PET-OMat-S (machine-learned potential) run on cubic C3 Ge5 (P-43m, #215), uniaxially strained by -1% along [001] finished: elastic strain energy = 0.708 meV atom⁻¹, uniaxial stress (tension positive) = -1.627 GPa
PET-OMAD-S (machine-learned potential) run on Br2 Ca2 Cu1 O2, nanosheet, biaxially strained in plane by +1.6% finished: elastic strain energy = 5.651 meV atom⁻¹, average in-plane stress σ2D (+ tensile, − compressive) = 2.584 N/m
DFT (PBE) run on trigonal Au1 Cu1 Sn2 (P3m1, #156), (0001)-plane biaxial strain: -3.6% (remark: doubtful) finished: elastic strain energy = 27.06 meV atom⁻¹
PET-OMat-S (machine-learned potential) run on hexagonal S1 Se1 Zn2 (P63mc, #186), (0001)-plane biaxial strain: +3% finished: elastic strain energy = 15.29 meV atom⁻¹, mean in-plane normal stress in the tension-positive convention = 3.520 GPa
EAM (force field) run on L12 FeNi3, uniaxially strained by +1% along [001] finished: elastic strain energy = 0.765 meV atom⁻¹, uniaxial stress (tension positive) = 2.381 GPa
PET-MAD-S 1.6 (machine-learned potential) run on SiC7 (P-43m), +1% biaxial strain in the (001) plane finished: elastic strain energy = 3.573 meV atom⁻¹, mean in-plane normal stress in the tension-positive convention = 8.271 GPa
DFT-LDA run on BiSb3Se6 (R3m), -4.5% biaxial strain in the (0001) plane, other dimensions held finished: elastic strain energy = 48.38 meV atom⁻¹, mean in-plane normal stress in the tension-positive convention = -7.215 GPa
DFT (PBEsol) run on rhombohedral Co1 Ni1 Si4 (R-3m, #166), uniaxially strained by +1.5% along [11-20] (remark: doubtful: it includes the strain energy of another functional's geometry) finished: elastic strain energy = 4.493 meV atom⁻¹